PBEsol + Landauer transport run on Ti at the Σ3(110) twist GB in bcc Mo, solute in place of Mo, solute density per area 2.37 nm⁻² (remark: the same calculation in r2SCAN missed its lab check on pure metals' clean boundaries; the solute hardly binds there; the solute's site lies off the boundary plane; may not be converged) finished: segregation-induced change in GB specific resistance = 0.080 fΩ m², RA product = 0.821 fΩ m², mean electron reflectance = 49.6 %, Landauer–Büttiker conductance per unit area = 0.6040 ×10¹⁵ S/m²